We ran rev-vdW-DF2 on the band of the Si-O stretch of OH bonded to Si (mixed with the motion of the slab's own bonds; bend of OH bonded to Si; 5 modes per cell) at the reacting site before the step O-Ru(C5H5)* + HCOOH → O-Ru(O2CH)* + CpH (earlier: RuCp2 binds at O-H and loses Cp as CpH) on α-cristobalite SiO2(101) with 4.9 single silanols per nm² (1.6 nm² cell) (remark: not checked against measurements) and found that its out-of-plane IR intensity per cell is 240 km/mol.
When the band of the N-H stretch of hydrogen-bonded NH2 bonded to Hf and Si (the higher in wavenumber of 2 such; one mode per cell) at the reacting site after the step N-HfCl3* + NH3 → N-HfCl2(NH2)* + HCl (earlier: HfCl4 binds at N-H and loses Cl as HCl) on β-Si3N4(0001) with 6.0 NH2/nm² and 6.0 NH/nm² (cell area 1.5 nm²) is calculated with rev-vdW-DF2 (remark: not checked against measurements; the product may have lower forms), the out-of-plane IR intensity per cell is 32 km/mol.
We ran PBEsol on the band of the umbrella of GeH3 bonded to Si (2 modes per cell) at the reacting site after the step Ge2H6(g) → GeH3* + GeH3* (at two neighbouring top atoms (bare Si and bare Si)) on otherwise H-covered Si(111) (1.2 nm² cell) (remark: not checked against measurements; the product may have lower forms) and found that its out-of-plane IR intensity per cell is 110 km/mol.